Computed values

hydroxylated anatase TiO₂(001) surface (4.7 terminal OH/nm²), surface Ti atom (bonded to 6 O; 1.5 Å below the adsorbate-free surface's top heavy atom) beside intact adsorbed ClF3, surface concentration Γ = 0.78 nm⁻² | PBEsol ΔSCF on r2SCAN+rVV10 geometries (remark: its lab check passed, but had no case like this; the real surface's full reconstruction is left out; partly dissociated, with a bond stretched by over 18%; less sure for a transition metal in a compound) | ΔBE(Ti 2p3/2) vs. the substrate peak: -0.02 eV
(111)-oriented TiN with one NH on every N site of the next growth layer, surface Ti atom (bonded to 5 N, and to O of the adsorbate; 1.1 Å below the adsorbate-free surface's top heavy atom; one of 3 alike) beside reacted CO2 (turned into CHNO2 (with NH from the slab, on Ti)), surface concentration Γ = 1.08 nm⁻² | r2SCAN ΔSCF on r2SCAN+rVV10 geometries (remark: its lab check passed, but had no case like this; an idealized termination; other products may be lower) | ΔBE(Ti 2p3/2) vs. the substrate peak: 0.15 eV | Ti 2p3/2 BE shift from the substrate line (initial-state part only): 0.07 eV | Ti 2p3/2 core-level shift from the substrate line (final-state part only): 0.08 eV